DFT results

According to TDDFT on the F centre (PBE0, in an embedded cluster), CsCl-type RbBr [Pm-3m] has a TDDFT mean energy of the F-centre absorption band of 2.36 eV, a F-centre excitation energy (lowest band component, TD-DFT) of 2.36 eV and an energy splitting ΔE of the F center's optical absorption band in TDDFT of 0.00 eV. At the TDDFT on the F centre (PBE0, in an embedded cluster) level, sellaite (MgF2) shows a TDDFT mean energy of the F-centre absorption band of 5.09 eV, a F-centre excitation energy (lowest band component, TD-DFT) of 4.96 eV and an energy splitting ΔE of the F center's optical absorption band in TDDFT of 0.27 eV. At the TDDFT on the F centre (PBE0, in an embedded cluster) level, α-CaF2 shows a TDDFT mean energy of the F-centre absorption band of 3.16 eV, a F-centre excitation energy (lowest band component, TD-DFT) of 3.16 eV and an energy splitting ΔE of the F center's optical absorption band in TDDFT of 0.00 eV.